Computed values

| formula | space group | theory | remark | result |
|---|---|---|---|---|
| Sn3Pb3Si2 | P3m1 | PET-MAD-S 1.6 (machine-learned potential) | - | elastic stiffness c44 17.46 GPa |
| WMoSe4 | P-6m2 | LDA | doubtful: it includes the strain energy of another functional's geometry | enthalpy of formation -0.7 eV/atom |